{"compound": "C2H8CdCl3N", "space_group": "P21/c", "method": "hybrid DFT (HSE06)", "calculated bandgap energy [eV]": 5.63}
{"compound": "CrPSeS3", "space_group": "C2/m", "method": "r²SCAN+rVV10", "calculated bandgap energy [eV]": 1.32}
{"compound": "AgCuO8Re2", "space_group": "C2/m", "method": "hybrid DFT (HSE06)", "calculated bandgap energy [eV]": 2.14}
{"compound": "F6MgNa2Ni", "space_group": "P21/c", "method": "hybrid DFT (HSE06)", "calculated bandgap energy [eV]": 6.60}
{"compound": "Cl4F2SnTl2", "space_group": "C2/m", "method": "hybrid DFT (HSE06)", "calculated bandgap energy [eV]": 3.98}
{"compound": "GeMnRuTa", "space_group": "F-43m", "method": "hybrid DFT (HSE06)", "calculated bandgap energy [eV]": 0.63}
{"compound": "Ti2Co2BiSb", "space_group": "Pm", "method": "hybrid DFT (HSE06)", "calculated bandgap energy [eV]": 1.25}
{"compound": "indium tantalate", "space_group": "I41md", "method": "hybrid DFT (HSE06)", "calculated bandgap energy [eV]": 4.39}
{"compound": "Au2KRbTe2", "space_group": "P-3m1", "method": "r²SCAN+rVV10", "calculated bandgap energy [eV]": 0.00}
{"compound": "Ti2(PO4)3", "space_group": "R-3c", "method": "hybrid DFT (HSE06)", "calculated bandgap energy [eV]": 0.00}
{"compound": "AgTe8V4", "space_group": "R-3m", "method": "r²SCAN+rVV10", "calculated bandgap energy [eV]": 0.00}
{"compound": "Na2Se4TbY", "space_group": "P2/m", "method": "hybrid DFT (HSE06)", "remark": "4f levels left out", "calculated bandgap energy [eV]": 2.63}
{"compound": "BaN8Si6", "space_group": "Imm2", "method": "GW (G₀W₀@r²SCAN)", "calculated bandgap energy [eV]": 5.23}
{"compound": "B3Co2Ta", "space_group": "Pnma", "method": "DFT (r2SCAN)", "calculated bandgap energy [eV]": 0.00}
{"compound": "Bi3Ca2In2", "space_group": "C2/m", "method": "r²SCAN+rVV10", "calculated bandgap energy [eV]": 0.00}
{"compound": "CaCu4Al6", "space_group": "P-6m2", "method": "DFT (r2SCAN)", "calculated bandgap energy [eV]": 0.00}
{"compound": "LiO6Pb2Pt", "space_group": "P21/c", "method": "hybrid DFT (HSE06)", "calculated bandgap energy [eV]": 0.00}
{"compound": "Ge6Mg5Pr4", "space_group": "Cmc21", "method": "hybrid DFT (HSE06)", "remark": "4f levels left out", "calculated bandgap energy [eV]": 0.00}
{"compound": "In4MgSc5", "space_group": "Pmmm", "method": "DFT (r2SCAN)", "calculated bandgap energy [eV]": 0.00}
{"compound": "LiNaPRb", "space_group": "R3m", "method": "hybrid DFT (HSE06)", "calculated bandgap energy [eV]": 0.64}
{"compound": "Bi2In4S9", "space_group": "P-3c1", "method": "hybrid DFT (HSE06)", "calculated bandgap energy [eV]": 1.95}
{"compound": "Pd5Sb2Se2", "space_group": "C2/m", "method": "hybrid DFT (HSE06)", "calculated bandgap energy [eV]": 0.00}
{"compound": "HfO8P2Yb", "space_group": "C2/m", "method": "DFT (r2SCAN)", "calculated bandgap energy [eV]": 0.11}
{"compound": "TlAgReCl6", "space_group": "P-31c", "method": "hybrid DFT (HSE06)", "calculated bandgap energy [eV]": 2.60}
{"compound": "P6TiY5", "space_group": "C2/m", "method": "DFT (r2SCAN)", "calculated bandgap energy [eV]": 0.00}
{"compound": "ErRb3S6Y2", "space_group": "C2/m", "method": "hybrid DFT (HSE06)", "remark": "4f levels left out", "calculated bandgap energy [eV]": 3.25}
{"compound": "thallium(I) hexafluorophosphate", "space_group": "R-3m", "method": "hybrid DFT (HSE06)", "calculated bandgap energy [eV]": 7.16}
{"compound": "Sc2Ni3Ru", "space_group": "R-3m", "method": "DFT (r2SCAN)", "calculated bandgap energy [eV]": 0.00}
{"compound": "KCe(NH2)4", "space_group": "C2/c", "method": "hybrid DFT (HSE06)", "calculated bandgap energy [eV]": 2.70}
{"compound": "CuF4Ni", "space_group": "Cmmm", "method": "r²SCAN+U", "calculated bandgap energy [eV]": 0.44}
{"compound": "Ag3CoO8Pd3", "space_group": "C2/m", "method": "hybrid DFT (HSE06)", "calculated bandgap energy [eV]": 0.00}
{"compound": "C9H12N4S", "space_group": "P-1", "method": "hybrid DFT (HSE06)", "calculated bandgap energy [eV]": 3.19}